Calculated properties

rev-vdW-DF2//r²SCAN+rVV10 predicts that the reaction NH2* → NH* + H* (ligand's decomposition on a metal; following NH3 → NH2* + H) on bare Ru(0001) (1.01 nm² cell) (remark: not checked against measurements) has a reaction energy of -0.62 eV.

optB88-vdW//rev-vdW-DF2 predicts that the dissociation of adsorbed SiHF into adsorbed SiH and F on Mo(111) (remark: not checked against measurements) has an energy change of the surface reaction, each species adsorbed on its own of -0.35 eV.